{"formula": "an isolated pair of neutral La and Re atoms", "case": "lowest electronic state found, head-on collision, by centre-of-mass energy", "xc": "scalar-relativistic CCSD(T)", "remark": "not checked against measurements; lacks spin-orbit coupling, which matters here", "closest-approach distance at 1 eV [angstrom]": 1.861, "closest-approach distance at 3 eV [angstrom]": 1.795, "closest-approach distance at 10 eV [angstrom]": 1.657, "closest-approach distance at 30 eV [angstrom]": 1.478, "closest-approach distance at 100 eV [angstrom]": 1.241}